Pb4SSe3 [P4/mmm, #123]
functional: PBEsol
remark: doubtful: the gap is so narrow that the bands may be crossed or inverted
calculated band gap: 0.13 eV

CdHgTe2 [Pnma]
functional: HSE06
calculated band gap: 1.01 eV

zinc-blende GaN [F-43m]
functional: DD-r²SCANH
calculated band gap: 3.38 eV
lab value: band gap 3.3 eV (zincblende, 0 K)

Rh2SnPb3 [Fmm2, #42]
functional: OFR2
calculated band gap: 0.00 eV

Rh4NiIn5 [P4/mmm, #123]
functional: r2SCAN
calculated band gap: 0.00 eV

SrMgZn2F8 [Cmmm], (010) surface, 7.0 Å film
functional: r2SCAN
calculated band gap: 5.37 eV

PtNb2S4Se2 [C2/m, #12]
functional: HSE06+D3(BJ)
calculated band gap: 0.00 eV

IrPd2AgO6 [R3, #146]
functional: LDA
calculated band gap: 0.00 eV